{"compound": "bond-breaking step that turns adsorbed HfH(NH)Cl into adsorbed Hf(NH)Cl plus hydrogen adatom on Hf/N-terminated HfN(100)", "method": "rev-vdW-DF2", "hafnium-hydrogen distance in the activated complex (bond being broken) [Å]": 3.36, "magnitude of the TS imaginary frequency with the slab atoms held fixed [cm-1]": 366, "Bader charge on the adsorbate in the transition state (net) [e]": -1.05, "zero-point vibrational energy correction to the forward reaction barrier [eV]": -0.07}